DFT results

| compound | symmetry | system | theory | remark | result |
|---|---|---|---|---|---|
| bare TiN(100) | - | C atom (in C3H9Si; bonded to 3 H and Si; one of 3 alike) of the adsorbed product of the step SiMe3(NMe2) → SiMe3* + NMe2*, coverage 0.86 per nm² | r2SCAN+rVV10 | the product may have lower forms | minimum bond distance r$_{min}$(C–H) 1.09 Å; length of the longest carbon–hydrogen bond 1.10 Å; length of the C–Si bond 1.88 Å; vertical position with respect to the top non-H surface atom prior to adsorption 2.9 Å |
| amorphous InGaZnO4 of low density (4.75 g/cm³) | - | O atom (bonded to 3 Ga and 1 Zn at 1.81 to 2.21 Å), defect-free, quenched sample 7 | r2SCAN with semicore states | such values missed their lab check; a learned potential made the glass | ¹⁷O quadrupole coupling C_Q (eQV_zz/h) -2.99 MHz |
| gaseous SO2Cl2 | - | name: sulfuryl chloride | ωB97M-V//ωB97X-D3(BJ) | - | Cl-centred 3p character of the orbital holding the additional electron in the structurally relaxed anion 52 %; S-centred 3s character of the orbital holding the additional electron in the structurally relaxed anion 16 %; O-centred 2p character of the orbital holding the additional electron in the structurally relaxed anion 16 %; S-centred 3p character of the orbital holding the additional electron in the structurally relaxed anion 11 %; RMS radius of the excess-electron orbital in the relaxed anion 2.1 Å |
| wurtzite GaN with Gd on 16.7% of the cation sites | - | stress-free, one quasi-random Ga40Gd8N48 cell, uniform polarization reversal through the layered hexagonal structure | PBEsol | the same calculation in r2SCAN+rVV10 missed its lab check; real films switch at far lower fields | ideal coercive field from the steepest point of the switching energy profile, forward 29.4 MV/cm; intrinsic coercive field for backward switching, from the steepest slope of the energy path 29.1 MV/cm |
| single Cu adatom on a pseudomorphic Cu monolayer on Ru(0001) | - | - | r2SCAN+rVV10 | this method missed its lab check on metal adatoms; the added element's arrangement is assumed | atomic adsorption energy with respect to the isolated atom (negative means binding) -3.252 eV |
| gas-phase dissociative electron attachment e⁻ + SiHMeCl → SiMeCl + H⁻ | - | - | B2GP-PLYP-D3(BJ)//ωB97X-D3(BJ) | not checked against measurements | thermochemical onset at 0 K 1.92 eV |
| the reaction Al(CH3CH(CH2)CH3)2Cl* → Al(CH3CH(CH2)CH3)Cl* + CH3CH(CH2)CH3* on Al-terminated Al3Ta(110) | - | - | harmonic transition-state theory on r2SCAN+rVV10//rev-vdW-DF2 | the same calculation in rev-vdW-DF2 missed its lab check on barriers; a pose with a barely broken bond is lower | log10 of the forward rate constant in s⁻¹ at 200 °C 10.9; log10 of the forward rate constant in s⁻¹ at 300 °C 11.2; log10 of the forward rate constant in s⁻¹ at 400 °C 11.4 |
| ordered Sc$_{0.125}$Al$_{0.875}$N | Cm | substitutional O impurity at the N site (O$_{\mathrm{N}}$), ordered alloy, Wyckoff position 2a, neighbors: 3 Al + 1 Sc, mean distance 1.92 Å, optimal growth conditions for incorporation on this site, element-referenced chemical potentials O: -4.83 eV, N: -1.96 eV | r2SCAN with HSE06 band edges | the host itself is unstable; the chemical potentials are unsure; not checked against measurements | formation energy in the +1 charge state with the Fermi level at the valence band maximum -2.59 eV; formation energy in the -1 charge state with the Fermi level at the valence band maximum 7.39 eV; formation energy in the -2 charge state with the Fermi level at the valence band maximum 12.97 eV; energy of defect formation with the Fermi level at the gap centre 0.08 eV |
| antipolar o-ZrO$_{2}$ (Pbca) with 18.8% Fe cation substitution compensated by 4.69% vacancies on the O sublattice | - | fully relaxed, single Zr$_{26}$Fe$_{6}$O$_{61}$ SQS | r2SCAN+rVV10 | - | mean Bader net atomic charge on iron 1.84 e; mean Bader net atomic charge on zirconium 2.68 e; mean Bader net atomic charge on oxygen -1.32 e |
| gas-phase dissociation Sb(SiMe3)2⁻ → Sb(SiMe3)⁻ + SiMe3 | - | - | ωB97M-V//ωB97X-D3(BJ) | not checked against measurements | ΔE of dissociation at 0 K 2.83 eV |
| bare monoclinic ZrO2(-111) | - | ordered monolayer of the phosphonic acid C6H7O3P (R-PO(OH)2 → RPO3H* + H*, R = phenyl, H* on a surface anion), 4.51 molecules per nm², 2 per cell | r2SCAN+rVV10 on rev-vdW-DF2 geometries | not checked against measurements | reaction energy per molecule relative to the uncoated surface and gas-phase molecules (negative = favorable) -3.09 eV |
| α-cristobalite SiO2(101) with 4.9 single silanols per nm² | - | band of the symmetric C-H stretch of CH3 bonded to C (6 modes per cell) at the reacting site after the step O-H* + Mo(NtBu)2(NMe2)2 → O-Mo(NtBu)2(NMe2)* + HNMe2, 1.6 nm² cell | PBEsol | not checked against measurements; the product may have lower forms; rough, from few k-points | IR band intensity per simulation cell (sum over both field directions parallel to the surface) 97 km/mol |
| NiSi | Pnma | free-standing 0.77 nm thick (100) film, 12 atomic layers, both faces Si-terminated and cut 0.87 Å above the next Ni layer, 300 K, current along [010] | PBEsol on rescaled r2SCAN geometries | not checked against measurements | ballistic conductance per unit width G/W 6.53 G₀/nm; specific ballistic conductance G$_{b}$/A 0.661 ×10¹⁵ S/m²; per-area ballistic conductance ratio (G/A)/(G/A)_bulk 1.14; σ/σ$_{bulk}$ in the constant relaxation time approximation with τ = τ$_{bulk}$ 0.757 |
| isolated Mo adatom on 2 ML of pseudomorphic Ir on Rh(111) | - | - | RPBE | the same calculation in r2SCAN+rVV10 missed its lab check on metal adatoms; the added element's arrangement is assumed | atomic adsorption energy with respect to the isolated atom (negative means binding) -4.720 eV |
| tricarbonyl(2,3-dimethylbutadiene)ruthenium adsorbed on β-Si3N4(0001) with 6.0 F and 6.0 NH per nm² | - | not dissociated, surface concentration 0.67E14 cm-2 | HSE06-D3//r2SCAN+rVV10 | not checked against measurements | adsorption energy E$_{ads}$ (negative = exothermic) -0.64 eV |
| Σ53 (950)[001] symmetric tilt grain boundary in bcc Mo | - | - | r2SCAN + Landauer transport | this method missed its lab check | Sharvin-corrected specific resistance 0.824 fΩ m²; average reflection probability R 49.8 %; ballistic Landauer conductance per unit area 0.6045 ×10¹⁵ S/m² |